With HSE12s, we obtain for Sr6Te4SSe (C2/m, monoclinic) (remark: doubtful: it includes the strain energy of another functional's geometry) a formation energy referenced to the C2/m phases of Sr6S5Se and Sr6Te5Se of 24.68 meV/atom.